{"compound": "CsPuSnI₆", "space_group": "No. 149", "method": "r2SCAN+rVV10", "magnetic moment [μ_B/atom]": 0.6}
{"compound": "NaCa3OsO6", "space_group": "R-3c", "method": "r2SCAN shifted to the HSE06 gap", "calculated E_onset − Eg [eV]": 0.02, "absorption threshold for vertical transitions at α = 10 μm⁻¹ [eV]": 2.91, "α_dir(589 nm) [per μm]": 0.00, "maximum theoretical PV efficiency for a 0.5-micrometer-thick absorber (direct absorption only) [%]": 6.8}
{"compound": "PbTiO₃", "space_group": "No. 12", "method": "r2SCAN+rVV10", "valence band DOS mass [m₀]": 4.5, "Nv at 300 K [cm⁻³]": 2.4e+20, "splitting of the top two valence bands [eV]": 0.15}
{"compound": "Y4MnS7", "space_group": "Cm", "method": "DFT-r2SCAN", "stiffness coefficient c46 [GPa]": 0.5}